Simulation summary

Compound & Case & Method & Remark & Result \\
\hline
amorphous ZrO$_{2}$/crystalline MoC interface, with 7 O/nm² at the interface & - & DFT (r2SCAN) & a learned potential made the glass & work function of the metal surface exposed by separating the interface 5.760 eV \\
Ag(001)–ilmenite-type MgTiO$_{3}$(10$\bar{1}$4) interface & - & r²SCAN+rVV10 with HSE06 band edges & - & φ$_{Bn}$ 1.08 eV \\
Al substituting for Ga or In at the In$_{0.25}$Ga$_{0.75}$As/GaAs(001) interface & 1.56×10¹⁴ cm⁻² & hybrid DFT (HSE06) & - & relative energy (Ga site in bulk-like GaAs vs. main interface site) 0.03 eV; energy difference ΔE for Ga-site substitution in the first GaAs atomic layer, measured from the main interface site 0.02 eV; site energy when replacing gallium in the second atomic layer of In$_{0.25}$Ga$_{0.75}$As, with the main interface site taken as zero 0.00 eV; relative energy (Ga site in bulk-like In$_{0.25}$Ga$_{0.75}$As vs. main interface site) 0.00 eV \\
orthorhombic PtSi(101)/tetragonal AgAlSe$_{2}$(110) stack & - & r²SCAN+rVV10 & - & shortest distance across the interface 2.38 Å; interface dipole -0.01 eV \\
TiN(001)–rutile-type OsO$_{2}$(110) interface & - & r²SCAN+rVV10 & this method failed its lab check & work of separation W$_{sep}$ 3.07 J m-2; metal–substrate work of adhesion W$_{a}$ (not exceeding 2σ_metal) 3.07 J m-2 \\
cubic ThN(110)/β-BaB$_{2}$O$_{4}$(11$\bar{2}$0) stack & - & r²SCAN+rVV10 & - & shortest distance across the interface 2.48 Å; interface dipole 1.94 eV \\
Al0.125Ga0.875As/In0.375Ga0.625P on GaAs(001) & - & HSE06 + spin-orbit coupling & - & electron barrier from the first layer into the second layer 0.153 eV; hole barrier from the first layer into the second layer 0.359 eV; theoretical band gap of the first layer 1.439 eV; theoretical band gap of the second layer 1.951 eV \\
Ag3Sn on β-Ga2O3(100) & - & DFT (r2SCAN) & - & interfacial energy 1.13 J m-2 \\